compound; case; functional; remark; binding energy Eb of the carbon 1s level with respect to the vacuum level of the surface without adsorbates (calibrated to one measured line) [eV]
(0001)-oriented α-Al2O3 with its surface hydroxylated to 15.3 bridging OH per nm²; "C atom (in a molecule with no bond to the surface; bonded to 3 H and Si; one of 3 alike) of intact adsorbed SiMe3(NEt2), coverage 0.73 per nm²"; r2SCAN ΔSCF on r2SCAN+rVV10 geometries; its lab check passed, but had no case like this; 288.98